Calculated properties

| Crystal | Case | Functional | Remark | Scandium-45 isotropic hyperfine constant [MHz] | Axial anisotropic part b of the scandium-45 hyperfine tensor (A∥ = a + 2b) [MHz] |
|---|---|---|---|---|---|
| Si | Sc in an interstitial position, charge +2, spin 1/2, about C3v symmetry, nucleus: Sc with 10 Si at 2.49 to 2.83 Å, part of the defect and with the most spin | DD-PBE0 on HSE06 geometries | transition-metal guests' couplings missed their lab check; the orbital term is left out, and may be large | -14.9 | 11.2 |